DFT results

LiV₂O₃ (C2/m, No. 12) by r²SCAN+U -> density 4.76 g cm⁻³, decomposition energy (negative if stable) -7 meV atom⁻¹, density of states at the Fermi level 0.22 per eV per atom
SrCoO₂F (P1̄, No. 2) by r²SCAN+U -> density 5.23 g cm⁻³, decomposition energy (negative if stable) 33 meV atom⁻¹
Pd₂Ir₂S₅ (P1, No. 1) by r²SCAN+rVV10 -> density 8.18 g cm⁻³, decomposition energy (negative if stable) 98 meV atom⁻¹, cohesive energy per atom 4.78 eV atom⁻¹, density of states at the Fermi level 0.18 per eV per atom
CaAlSn₅ (P4/mmm, No. 123) by r2SCAN -> density 5.89 g cm⁻³, decomposition energy (negative if stable) 183 meV atom⁻¹, cohesive energy per atom 3.19 eV atom⁻¹, density of states at the Fermi level 0.50 per eV per atom